Computed values

CaBeSi [#109] by DFT (r2SCAN) => formation energy per atom -0.32 eV per atom
Ni₃Al₄ [#123] by DFT (PBE) => net spin moment 0.00 μB/atom
NaMoF4 [C2/c] by hybrid DFT (HSE06) => formation energy per atom -2.63 eV per atom
Co2VO5 [P-1] by DFT (r2SCAN) => density 5.46 g/cm³, signed distance to the hull of all other phases (positive above) 55 meV per atom, cohesion energy 5.34 eV per atom
NaMn₂SbTe [#1] by r2SCAN+rVV10 => computed min. direct gap 0.91 eV
quadruple perovskite CaCu₃Fe₄O₁₂ [#204] by DFT (r2SCAN) => V/N 9.5 Å^3/atom
CsLaCl4 [Cmc21] by r2SCAN0 => computed E_gap 6.97 eV
Na2TiO3 [C2/m] by hybrid DFT (HSE06) => V/N 10.9 Å^3/atom